Calculated properties

*MoO(OH) + *H → *MoO + *H<sub>2</sub>O on MoSi<sub>2</sub>(10-11) (hexagonal, Si-terminated) / optB88-vdW//rev-vdW-DF2 (remark: the same calculation in rev-vdW-DF2 missed its lab check; the saddle is only one stage's, and another may be higher; the barrier may be far too high, as the path may not begin at the reactant's lowest pose; DFT didn't follow the whole path) / activation barrier from the separately adsorbed reactants 2.07 eV
CH adsorbed on the Si-terminated (011) surface of MnP-type RhSi (axes b < a < c) with 12.6 Si per nm² adsorbed beforehand, periodic surface cell of 1.58 square nanometres / RPBE//rev-vdW-DF2 (remark: the same calculation in rev-vdW-DF2 missed its lab check on clean surfaces; the search may have missed a lower arrangement of the layer) / formation energy (against CH4(g) and H2(g)) 0.56 eV / change in adsorption energy from the clean surface (positive if weaker) -1.73 eV
cubic Y2O3 [Ia-3], Bi on Y's site, on the Y site with 6 O neighbours at a mean 2.28 Å, net spin 1 μB at charge +1 and 0 μB at charge 0 / HSE06 hybrid DFT (remark: one charge is never the lowest (negative U)) / mass-weighted displacement ΔQ between the charge states (+1/0) 1.50 amu^½ Å / largest displacement of an atom between the charge states (+1/0) 0.12 Å
Mo [Im-3m], brittle cleavage along a (100) sheet of Zr solutes occupying Mo lattice sites, Γ_Zr = 2.52 nm⁻² (1 per 4 primitive 2D cells), cell charge q = 0, cleaved between atomic planes spaced by 1.58 Å / RPBE on rescaled r²SCAN geometries (remark: not checked against measurements; may be of another magnetic state) / change in the rigid work of separation per Zr atom (from the pure crystal's) -1.03 eV / peak traction (in rigid separation, estimated at r2SCAN's peak opening) 34.4 GPa / relative change in the peak traction (from the pure crystal's, estimated at r2SCAN's peak opening) -7.4 %
layered hexagonal phase of AlN with a neodymium cation fraction of 4.17%, constrained to stay flat, no applied stress, one SQS realization with cell contents Al<sub>46</sub>Nd<sub>2</sub>N<sub>48</sub> / r²SCAN+rVV10 / volume per cation site 20.22 Å³ / c/a ratio 1.272
V_O with NH added, near the amorphous SiO<sub>2</sub>/amorphous InGaZnO<sub>4</sub> interface, at a depth of 3.3 Å in amorphous InGaZnO<sub>4</sub> from interface 1 / HISS (remark: one site in one model; includes a wider rearrangement of the stack; a lower structure may be missing; the passivant doesn't stay bonded at the defect; an unsure charge correction; its depth differs with its charge; not checked against measurements) / passivation reaction energy (negative if exothermic) exchanging atoms with N2 molecules and H2 molecules (Fermi level at mid-gap of amorphous InGaZnO4) 0.82 eV / passivation reaction energy (negative if exothermic) from NH3, releasing H2 (Fermi level at mid-gap of amorphous InGaZnO4) 2.05 eV
HfZrO<sub>4</sub> [Pc], Al–N defect pair (Al<sub>Hf</sub>–N<sub>O</sub>), polar orthorhombic phase, Hf and Zr in alternate (001) planes, charge -1, spin 1/2, on the O site with 2 Hf and 1 Zr at a mean 2.11 Å, about C1 symmetry, nucleus: Al with 5 O at 1.91 to 2.06 Å and 1 N at 1.97 Å, part of the defect, 1.97 Å from the atom with the most spin / r²SCAN on HSE06 geometries (remark: this charge is never the stable one; the isotropic part lacks core polarization) / isotropic ²⁷Al hyperfine coupling a -37.8 MHz / axial ²⁷Al hyperfine coupling b (A∥ = a + 2b) 0.78 MHz
formation of N<sub>2</sub>* and O* from N<sub>2</sub>O* on the Ru(0001) slab with Cp preadsorbed at a surface density of 1.9 nm⁻², periodic surface cell of 1.59 square nanometres / r²SCAN+rVV10//rev-vdW-DF2 (remark: the same calculation in rev-vdW-DF2 missed its lab check on clean surfaces' barriers) / activation barrier from the adsorbed reactant 0.18 eV / reverse activation barrier from the separately adsorbed products 2.97 eV / energy of the transition state relative to the gas-phase reactant -1.55 eV
amorphous Al<sub>2</sub>O<sub>3</sub> on the (001) surface of bixbyite In<sub>2</sub>O<sub>3</sub>, O atom (bonded to 2 Al at 1.85 to 2.01 Å and 2 In at 2.24 to 2.37 Å; 1.9 Å from the defect's centre; 0.4 Å into the amorphous Al2O3 from the interface) at an O vacancy (charge +2; 0.1 Å into the amorphous Al2O3 from the interface) in a stack / r²SCAN ΔSCF on HSE06 geometries (remark: atoms' shifts narrowly missed their lab check; one small model of the interface; includes a wider rearrangement of the stack; includes this model's interface dipole) / core-level O 1s binding-energy shift (relative to the mean line inside the bixbyite In2O3 without the defect) 1.90 eV
gaseous MoCp(allyl), name: (allyl)(cyclopentadienyl)molybdenum / G0W0@ωB97X-D3(BJ)//ωB97X-D3(BJ) (remark: not checked against measurements; a ground state's spin is unsure) / binding energy of occupied level 7 (counted from the highest, with levels of like energy grouped) 9.6 eV / binding energy of occupied level 8 (counted from the highest, with levels of like energy grouped) 10.3 eV / binding energy of occupied level 9 (counted from the highest, with levels of like energy grouped) 12.6 eV / binding energy of occupied level 10 (counted from the highest, with levels of like energy grouped) 13.3 eV / binding energy of occupied level 11 (counted from the highest, with levels of like energy grouped) 13.4 eV / binding energy of occupied level 12 (counted from the highest, with levels of like energy grouped) 14.0 eV
amorphous InGaZnO_x (In/Ga/Zn molar ratio 5/1/3), metal with a share of the trapped electrons at an O vacancy (charge 0) / r2SCAN meta-GGA (remark: such values missed their lab check; a learned potential made the glass) / size of the quadrupole coupling C_Q of ⁷¹Ga (mean over 5 sites where that is Ga) 17.4 MHz / size of the quadrupole coupling C_Q of ⁷¹Ga (lowest of 5 sites where that is Ga) 12.3 MHz / size of the quadrupole coupling C_Q of ⁷¹Ga (highest of 5 sites where that is Ga) 26.4 MHz / scatter (1σ) of the size of the quadrupole coupling C_Q of ⁷¹Ga (over 5 sites where that is Ga) 5.5 MHz
clean wz-ZnO(10-10) surface, ordered monolayer of the alcohol C12H26O (R-OH → RO* + H*, R = dodecyl, H* on a surface anion), 4.47 molecules/nm², 3 per cell / rev-vdW-DF2 (remark: this kind of calculation missed its lab check; protons moved, so the layer isn't quite the equation's product) / monolayer thickness (from the uncoated surface's top atom to the molecules', not counting H) 13.3 Å
the transition state of the gas-phase oxidative addition RhH(CO)3 + H2S → RhH2(SH)(CO)3, singlet path / ωB97X-D3(BJ) / magnitude of the imaginary frequency 749 cm-1 / total Hirshfeld charge on the first reactant's atoms 0.14 e
AlH2(CH3O) adsorbed on Al-terminated D023-ZrAl3(110) / r²SCAN+rVV10//rev-vdW-DF2 (remark: the same calculation in rev-vdW-DF2 missed its lab check) / adsorption energy (negative if bound) -2.77 eV / formation energy (against Al(s), CH4(g), H2O(g) and H2(g)) -1.28 eV
Cl-decorated O vacancy near the interface of amorphous La<sub>2</sub>O<sub>3</sub> on amorphous SiO<sub>2</sub>, at a depth of 1.8 Å in amorphous La<sub>2</sub>O<sub>3</sub> from interface 1 / HSE06 hybrid DFT (remark: one site in one model) / net spin moment (charge state +1) 0.00 μB / length of the Cl atom's shortest bond, to La (charge state +1) 2.905 Å / intrinsic atomic orbital (IAO) charge of the Cl atom (charge state +1) -0.35 e
Ni(CO)4 adsorbed on Al-terminated NiAl(100) / RPBE//rev-vdW-DF2 (remark: the same calculation in rev-vdW-DF2 missed its lab check; some starts fell apart, so it may be short-lived) / adsorption energy (negative if bound) -0.58 eV / formation energy (against Ni(s), CH4(g), H2O(g) and H2(g)) 7.64 eV
AlAs [F-43m], knocked-on aluminum atom, PKA coordinated by 4 As, 144-atom supercell, 0 K, recoil direction [-1 -0.72 0.65], 11° from the direction to a bonded neighbor, impact parameter 0.5 Å with the As atom 2.4 Å ahead / r²SCAN molecular dynamics / greatest kinetic energy of any other atom (after a recoil of 6.91 eV) 3.4 eV / greatest kinetic energy of any other atom (after a recoil of 8.29 eV) 4.1 eV / greatest kinetic energy of any other atom (after a recoil of 9.95 eV) 5.1 eV / greatest kinetic energy of any other atom (after a recoil of 11.9 eV) 6.2 eV / greatest kinetic energy of any other atom (after a recoil of 14.3 eV) 7.6 eV / greatest kinetic energy of any other atom (after a recoil of 17.2 eV) 9.2 eV
amorphous oxide of Ga and Zn in the atomic ratio 5:1, O atom (bonded to 3 Ga; 3.77 Å from the defect) at interstitial H (charge -1; as a hydroxyl; nearest metals Ga at 2.5 Å, Ga at 2.8 Å, Ga at 2.8 Å, Ga at 2.8 Å and Zn at 3.2 Å) / HSE06 on r²SCAN geometries (remark: such values missed their lab check; a learned potential made the glass; metals trap two of the electrons) / quadrupole coupling C_Q of ¹⁷O 5.58 MHz
alpha-Al2O3 [R-3c], interstitial Ni, charge +3, spin 1/2, about Ci symmetry, nucleus: O with 4 Al at 1.89 to 2.09 Å and 1 Ni at 1.98 Å, 1.98 Å from the atom with the most spin, mean of 2 alike / HSE06 hybrid DFT / isotropic ¹⁷O hyperfine coupling a -49.4 MHz / axial ¹⁷O hyperfine coupling b (A∥ = a + 2b) -20.1 MHz / quadrupole coupling eQVzz/h of ¹⁷O 2.39 MHz / field-gradient asymmetry η 0.56 / net spin on the atom (in its Voronoi cell) 0.107 electrons / net s spin on the atom (in its PAW sphere) 0.006 electrons
α-BeO, Be vacancy (V<sub>Be</sub>), total magnetic moment 2 μB for q = 0 and 1 μB for q = -1 / HISS (remark: this method missed its lab check) / transition level above valence band (0/-1) 2.32 eV / transition level below conduction band (0/-1) 8.53 eV
amorphous oxide of In and Zn in the atomic ratio 5:1, O atom (bonded to 4 In; 3.32 Å from the defect) at interstitial H (charge +1; as a hydroxyl; nearest metals Zn at 2.5 Å, In at 2.6 Å, In at 2.7 Å, In at 2.9 Å and In at 3.1 Å) / LAK on r²SCAN geometries (remark: such values missed their lab check; a learned potential made the glass) / quadrupole coupling C_Q of ¹⁷O -1.90 MHz
Co [P63/mmc], free-standing 1.1 nm thick (11-20) film, 9 atomic layers, 300 K, current along [1-100] / r²SCAN on rescaled PBEsol geometries (remark: not checked against measurements; a lower magnetic state may have been missed) / ballistic conductance per width 13.0 G₀/nm / ballistic conductance per cross-sectional area 0.905 ×10¹⁵ S/m² / ratio to the bulk's ballistic conductance per area 0.879 / ratio to the bulk's conductivity (at the same constant relaxation time) 0.822 / share of the ballistic conductance in the majority spin channel 53 %
(101) surface of α-cristobalite SiO<sub>2</sub> with 4.9 Q³ silanols/nm², band of the O-H stretch of weakly hydrogen-bonded OH bonded to Si (the lower in wavenumber of 2 such; one mode per cell) at the reacting site before the step O-HfBr3* + NH3 → O-HfBr2(NH2)* + HBr (earlier: HfBr4 binds at O-H and loses Br as HBr), slab model with a cell area of 1.6 nm² / rev-vdW-DF2 (remark: such values missed their lab check in r2SCAN+rVV10) / harmonic wavenumber 3478 cm-1
polar orthorhombic (Pca21) ZrO2 with Zn on 3.12% of the cation sites and compensating vacancies on 1.56% of the O sites, (001) film at 0% biaxial strain, one quasi-random Zr31ZnO63 cell, uniform polarization reversal with the polar and spacer layers swapping roles / DFT-LDA (remark: the same calculation in r2SCAN+rVV10 missed its lab check; real films switch at far lower fields) / intrinsic coercive field from the path's steepest slope (forward) 8.2 MV/cm / intrinsic coercive field from the path's steepest slope (backward) 6.0 MV/cm
β-Si<sub>3</sub>N<sub>4</sub> [P6<sub>3</sub>/m], C–vacancy defect pair (C<sub>Si</sub>–V<sub>N</sub>), N site in a shell of 3 Si, mean radius 1.73 Å, charge states 0 and -1 with net moments of 1 μB and 0 μB respectively, the -1 state being metastable / HSE06 hybrid DFT (remark: from an extrapolated curve; such barriers missed their lab check, and real ones can be far lower) / classical capture barrier from the configuration-coordinate curves (hole capture at charge -1) 1.28 eV
gaseous NiF, name: nickel monofluoride / binary-encounter-Bethe (BEB) theory on G0W0 levels//ωB97X-D3(BJ) (remark: not checked against measurements) / total electron-impact ionization cross section at 10 eV 0.0735 Å² / total electron-impact ionization cross section at 12 eV 0.387 Å² / total electron-impact ionization cross section at 15 eV 1.08 Å² / total electron-impact ionization cross section at 20 eV 2.17 Å² / total electron-impact ionization cross section at 30 eV 3.65 Å² / total electron-impact ionization cross section at 50 eV 5.12 Å²
gaseous SnMe3(Me-amd), name: (N,N'-dimethylacetamidinato)trimethyltin / G0W0@ωB97X-D3(BJ)//ωB97X-D3(BJ) (remark: not checked against measurements) / binding energy of occupied level 2 (counted from the highest, with levels of like energy grouped) 8.9 eV / binding energy of occupied level 3 (counted from the highest, with levels of like energy grouped) 9.9 eV / binding energy of occupied level 4 (counted from the highest, with levels of like energy grouped) 9.9 eV / binding energy of occupied level 5 (counted from the highest, with levels of like energy grouped) 11.0 eV / binding energy of occupied level 6 (counted from the highest, with levels of like energy grouped) 11.5 eV / binding energy of occupied level 7 (counted from the highest, with levels of like energy grouped) 13.2 eV
GaN, Fe–P defect pair (Fe<sub>Ga</sub>–P<sub>N</sub>), charge q = +1, electron spin 2, symmetry ≈ C_3v / HSE06 hybrid DFT (remark: may be spin-contaminated) / net spin on all the Fe atoms 3.66 electrons / net spin on all the Ga atoms 0.11 electrons / net spin on all the N atoms 0.45 electrons / net spin on all the P atoms -0.21 electrons
cleavage of the Si–N bond by aqueous HF<sub>2</sub>⁻ in the SiF<sub>3</sub>-NHCH<sub>3</sub> cluster model of SiCN, microsolvated by 3 extra waters, 1 mol/L etchant, associative route / r²SCAN-D4/SMD//B3LYP-D4 (remark: this method missed its lab check; the change with temperature is unreliable; ωB97M-V's Si-N barriers are far below those from measured etch rates) / log10 of the Eyring rate per bond in s⁻¹ (80 °C, 1 mol/L of etchant) 4.5
bare MgO(100), ordered monolayer of the carboxylic acid C13H26O2 (R-COOH → RCOO* + H*, R = dodecyl, H* on a surface anion), 4.55 molecules per nm², 2 per cell / r²SCAN+rVV10 on rev-vdW-DF2 geometries (remark: not checked against measurements) / reaction energy per molecule (from the uncoated surface and the gas, negative if favourable) -2.63 eV
isolated tin adatom on an unsupported phosphorene monolayer / HSE06 hybrid DFT (remark: such sites, shapes and spins missed their lab check) / net spin moment (charge +1) 1 μB / distance from the Sn atom to its nearest neighbour, P (charge +1) 2.67 Å / height of the Sn atom above the sheet's outer atomic plane (charge +1) 1.91 Å / Bader charge of the Sn atom (charge +1) 0.63 e / net spin moment (charge 0) 0.0 μB / distance from the Sn atom to its nearest neighbour, P (charge 0) 2.59 Å
CoSi<sub>2</sub> [Fm-3m], additional atom of tin, Si-site kick-out, with the displaced Si kept in the cell / LAK + defect scattering theory (remark: not checked against measurements; less reliable, as a host atom has left its site) / residual resistivity in the dilute limit 18.0 μΩ cm per at.%